Computed values

Ag$_2$InTaO$_5$ in P4mm, at 5 GPa by GGA-PBE => calculated band gap 0.00 eV